bare, unpassivated (001) surface of the monoclinic polymorph of HfO₂, C atom (bonded to H, O and 2 C) of intact adsorbed iPrOH, θ = 0.95 nm⁻² by r2SCAN ΔSCF on r2SCAN+rVV10 geometries (remark: not checked against measurements; the surface is metastable, as it has a lower form; at best metastable, as a reacted form is lower; a bond of the surface opens) -> C 1s core-level shift (CLS) vs. C bonded to H, O and 2 C in gas-phase iPrOH 0.43 eV, initial-state part of the C 1s shift (relative to C bonded to H, O and 2 C in gaseous iPrOH) 1.67 eV, final-state (screening) part of the C 1s shift (relative to C bonded to H, O and 2 C in gaseous iPrOH) -1.24 eV
(101)-oriented α-cristobalite SiO₂ with a single-silanol surface concentration of 4.9 × 10¹⁴ cm⁻², C atom (in C4H13MoN2O; bonded to 3 H and N; one of 4 alike) of the adsorbed product of the step O-Mo(NMe2)3* + H2O → O-Mo(NMe2)2(OH)* + HNMe2 (earlier: Mo(NMe2)4 binds at O-H and loses NMe2 as HNMe2), θ = 0.61 nm⁻² by PBEsol ΔSCF on r2SCAN+rVV10 geometries (remark: not checked against measurements; not fully relaxed in its magnetic state; the product may have lower forms) -> core-level C 1s binding-energy shift relative to C bonded to 3 H and N in gaseous Mo(NMe2)4 0.41 eV